First-principles data

crystal & symmetry & system & theory & remark & result \\
\hline
C (carbon) & Fd$\bar{3}$m & substitutional Sc atom (ScC), charge 0, spin 1/2, about Cs symmetry, nucleus: C with 4 C at 1.49 to 1.58 Å and 1 Sc at 2.45 Å, 1.49 Å from the atom with the most spin, mean of 4 alike & PBEsol on HSE06 geometries & - & carbon-13 contact hyperfine coupling -8.24 MHz; dipolar ¹³C hyperfine coupling constant T (A∥ = a$_{iso}$ + 2T) 1.56 MHz; site spin magnetisation (Voronoi-cell integration) 0.008 electrons \\
4H-SiC & P63mc & Hg on Si's site, 4H polytype, charge 0, spin 1, on the hexagonal site of Si, about Cs symmetry, nucleus: C with 3 Si at 1.84 to 1.85 Å and 1 Hg at 2.21 Å, with the most spin & PBEsol on HSE06 geometries & - & carbon-13 contact hyperfine coupling 11.5 MHz; dipolar ¹³C hyperfine coupling constant T (A∥ = a$_{iso}$ + 2T) 14.4 MHz; site spin magnetisation (Voronoi-cell integration) 0.325 electrons \\
α-aluminium oxide & - & C–C complex (CO–CO), charge 0, spin 1, about C1 symmetry, nucleus: C with 1 C at 1.43 Å and 3 Al at 1.97 to 2.05 Å, part of the defect, 1.43 Å from the atom with the most spin & DD-PBE0 on HSE06 geometries & - & carbon-13 contact hyperfine coupling 4.02 MHz; dipolar ¹³C hyperfine coupling constant T (A∥ = a$_{iso}$ + 2T) -14.9 MHz; site spin magnetisation (Voronoi-cell integration) 0.601 electrons \\
ordered Hf$_{0.5}$Zr$_{0.5}$O$_2$ & Pc & Sr–C complex (SrHf–CO), polar orthorhombic phase, Hf and Zr in alternate (001) planes, charge +1, spin 1/2, on the O site with 2 Hf and 2 Zr at a mean 2.19 Å, about C1 symmetry, nucleus: C with 2 O at 1.38 to 1.39 Å, 1 Zr at 2.28 Å and 2 Hf at 2.36 to 2.75 Å, part of the defect and with the most spin & HSE06 & this charge is never the stable one & carbon-13 contact hyperfine coupling 74.1 MHz; dipolar ¹³C hyperfine coupling constant T (A∥ = a$_{iso}$ + 2T) 62.7 MHz; site spin magnetisation (Voronoi-cell integration) 0.564 electrons; integrated s spin density inside the atomic PAW sphere 0.021 electrons; site-projected net spin of p character (PAW sphere) 0.312 electrons \\
α-quartz SiO2 & P3221 & C on O's site next to interstitial Li, charge 0, spin 1/2, about C1 symmetry, nucleus: C with 3 Si at 1.83 to 1.86 Å, part of the defect and with the most spin & r2SCAN on HSE06 geometries & in a test radical the isotropic part was over 25% off the all-electron value & carbon-13 contact hyperfine coupling 117 MHz; dipolar ¹³C hyperfine coupling constant T (A∥ = a$_{iso}$ + 2T) 70.0 MHz \\
monoclinic HfO2 & P21/c & C on O's site next to Si on Hf's site, charge -1, spin 1/2, on the O site with 4 Hf at a mean 2.20 Å, about C1 symmetry, nucleus: C with 1 Si at 1.85 Å and 3 Hf at 2.33 to 2.51 Å, part of the defect and with the most spin & PBEsol on HSE06 geometries & this charge is never the stable one & carbon-13 contact hyperfine coupling 46.5 MHz; dipolar ¹³C hyperfine coupling constant T (A∥ = a$_{iso}$ + 2T) 54.5 MHz; site spin magnetisation (Voronoi-cell integration) 0.659 electrons \\
w-aluminium nitride & - & Mg–C complex (MgAl–CN), charge +1, spin 1/2, about C1 symmetry, nucleus: C with 1 N at 1.59 Å, 3 Al at 1.93 to 2.25 Å and 1 Mg at 2.37 Å, part of the defect and with the most spin & PBEsol on HSE06 geometries & this charge is never the stable one & carbon-13 contact hyperfine coupling 49.5 MHz; dipolar ¹³C hyperfine coupling constant T (A∥ = a$_{iso}$ + 2T) 55.2 MHz; site spin magnetisation (Voronoi-cell integration) 0.598 electrons \\